With DFT-r2SCAN, we obtain for SrNiSi2 (space group R-3m, #166) a calculated energy band gap of 0.00 eV. Calculations on O substituting for N in Ta4Al2CN (space group P-3m1) (1 in 4) with DFT-PBEsol yield a density of states N(E) averaged over approximately E_F ± 0.4 eV of 0.352 states/eV per atom. Calculations on Sb2Se2Te (space group R3m, #160) with DFT (LDA) yield a calculated maximum gap around the Fermi energy of 0.443 eV and a calculated E_LUMO − E_HOMO of 0.443 eV. With r2SCAN+rVV10, we obtain for the (110) surface of FrInO2 (space group I-42d) (15.7 Å film) a γ_surf of 0.92 J/m^2. With r2SCAN+D3(BJ), we obtain for As substituting for Se (site 6 of 6) in Hf4SSe6Te (space group P3m1) (1 in 24) a lattice parameter a of 3.753 Å, a c of 24.84 Å, an average of the 3 shortest interatomic distances from the doping site of 2.650 Å and a volumetric strain based on volume per atom of -0.973 %. With DFT-PBEsol, we obtain for the (110) facet of inverse Heusler Mn2CoGe (8.0 Å film) (remark: doubtful) a workfunction of 4.65 eV. Calculations on the (10-11) facet of CuAl4 (space group R-3m, #166) (12.1 Å film) with DFT-r2SCAN yield a γ_surf of 1.05 J/m^2. Calculations on indium-site gallium in Mg6RhIn2 (space group P31m, #157) (1 in 12) with DFT-r2SCAN yield a lattice parameter a of 8.094 Å, a c of 3.256 Å, an average of the 11 shortest interatomic distances from the doping site of 3.039 Å and a volumetric strain based on volume per atom of -0.815 %. With HISS, we obtain for a thin film exposing the (100) face of Sc2PdSi2 (about 13 Å thick (on the ordered crystal's own axes), with Zr for the outermost Sc) a calculated energy band gap of 0.00 eV. With DFT-HSE06, we obtain for a neutral Ag interstitial in PdAuAg6 (space group P-6m2) (24-atom cell, from the pure elements) (remark: doubtful: it includes the strain energy of another functional's geometry) a defect formation energy of 3.13 eV. Calculations on the (010) facet of Y6BS5 (space group C2/m, #12) (11.6 Å film) with DFT-PBEsol yield a γ_surf of 1.09 J/m^2. With DFT-PBEsol, we obtain for W6CoNi3Al6 (space group P-6, #174) a density of states N(E) averaged over approximately E_F ± 0.4 eV of 0.805 states/eV per atom. With r2SCAN+SOC, we obtain for Mg2Au3Ag4 (space group C2/m, #12) a density of states N(E) averaged over approximately E_F ± 0.2 eV of 0.234 states/eV per atom. With DFT-r2SCAN, we obtain for a neutral potassium vacancy (14-fold site) in anti-K2NiF4-type K4OBr2 (35-atom cell) a mean outward displacement of first-shell atoms from the defect site of 0.136 Å and a largest host-atom relaxation distance of 0.284 Å. With AM05, we obtain for Zn substituting for Fe in Mg2Fe3P (space group R-3m) (1 in 12) (remark: not the ground state; doubtful: it includes the strain energy of another functional's geometry) an energy of substitution of 0.26 eV. With DFT-r2SCAN, we obtain for germanium-site molybdenum in L12 Ni3Ge (space group Pm-3m, #221) (1 in 8) a density of states N(E) averaged over approximately E_F ± 0.4 eV of 0.618 states/eV per atom. With DFT-r2SCAN, we obtain for VNi7 (space group Amm2, #38) a density of states N(E) averaged over approximately E_F ± 0.4 eV of 1.539 states/eV per atom. Calculations on Ti2FeCoSb2 (space group R3m, #160) with DFT-PBEsol yield a net magnetization of 0.15 Bohr magnetons per atom. Calculations on K2CuVS4 (space group Fddd) with DFT-PBEsol yield a calculated minimum direct band gap of 1.485 eV. With rVV10, we obtain for tellurium-site antimony in tellurium tetraiodide (TeI4) (space group P-1, #2) (1 in 6) an energy of substitution of -0.32 eV. Calculations on a neutral iridium vacancy in Mo6IrCu (space group Pm-3, #200) (32-atom cell) with DFT-PBEsol yield a density of states N(E) averaged over approximately E_F ± 0.4 eV of 0.916 states/eV per atom. With DFT-HSE06, we obtain for a neutral aluminum vacancy in Hf2Ga2Al (space group P4/mbm, #127) (40-atom cell) a density of states N(E) averaged over approximately E_F ± 0.4 eV of 0.311 states/eV per atom. With DFT-HSE06, we obtain for the (101) facet of V8W (space group I4/mmm, #139) (8.5 Å film) a workfunction of 3.83 eV. Calculations on TmAl2 (space group Fd-3m, #227) with DFT-PBEsol yield a lattice parameter a of 7.782 Å. Experimentally, TmAl2 (Fd-3m) has a = 7.77 Å (Cu2Mg type). With DFT-HSE06, we obtain for the (110) surface of Rb2PdF3Cl (space group Amm2) (7.1 Å film) a calculated minimum direct band gap of 4.017 eV. Calculations on the (11-20) facet of TlO3Cl (space group R3m, #160) (8.9 Å film) with DFT-r2SCAN yield an E_vac − E_VBM of 7.03 eV. Calculations on scandium-site hafnium in wolframite-type scandium tantalate (1 in 4) with DFT-PBEsol (remark: doubtful: the moment doesn't fit the electron count, so bands are partly filled on this k-mesh) yield a total spin magnetic moment of the cell of 0.608 Bohr magnetons and a largest local spin magnetic moment μ_spin of 0.062 Bohr magnetons. With TASK, we obtain for ScSCl (space group Pmmn, #59) (remark: doubtful) a hole effective mass m_h* harmonically averaged over directions of 0.737 mₑ. Calculations on the (100) surface of Co2Pd6Ni (space group Fmmm) (5.7 Å film) with DFT-HSE06 yield a workfunction of 4.66 eV. Calculations on Sb2AsTe2 (space group C2/m) with vdW-DF2 yield a density of states N(E) averaged over approximately E_F ± 0.4 eV of 0.238 states/eV per atom. Calculations on a free-standing 2D crystal of SnPt2S2Se4 (space group C2/m, #12) (2 layers) with DFT-r2SCAN yield an EA of 4.68 eV. Calculations on CoPt3Ni2 (space group Cmmm, #65) with EAM (force field) yield a bulk modulus B of 220 GPa.